Calculated properties

Calculations on intermetallic Ti5In4 [#139] (shear strain of +4.5% between the [100] and [001] directions) with r²SCAN yield a DOS near EF (about ±0.2 eV) of 0.645 states/eV per atom, a total energy per atom referenced to zero strain of 9.091 meV atom⁻¹ and a τ_shear of 3.351 GPa. Calculations on intermetallic SrPdCoAl5 [#44] with vdW-DF2 yield a DOS near EF (about ±0.2 eV) of 0.471 states/eV per atom. Calculations on rutile-type RuO2 with TPSS yield a DOS near EF (about ±0.2 eV) of 0.543 states/eV per atom. Calculations on intermetallic MgZn8 [#139] with HSE06 yield a DOS near EF (about ±0.2 eV) of 0.276 states/eV per atom. Calculations on V2TiSi2C5 [#156] (+0.5% isotropic strain within the (0001) plane) with mBEEF (remark: doubtful: the average over energy may be far from the value at the Fermi level itself, and can even change the other way) yield a DOS near EF (about ±0.2 eV) of 0.386 states/eV per atom. With GGA-PBEsol, we obtain for hafnium niobium carbide (Hf2Nb2C3) [#12] a DOS near EF (about ±0.2 eV) of 0.301 states/eV per atom. With TPSS, we obtain for VZrCN [#160] (uniaxial strain ε = +1% along [0001]) a DOS near EF (about ±0.2 eV) of 0.447 states/eV per atom, a mean magnitude of the group velocity on the Fermi surface of 3.980 10⁵ m/s, a total energy per atom referenced to zero strain of 1.266 meV atom⁻¹ and a σ (uniaxial, tension positive) of 3.929 GPa. Calculations on titanium bismuth oxide (TiBiO3) [#167] with vdW-DF2 yield a DOS near EF (about ±0.2 eV) of 0.573 states/eV per atom.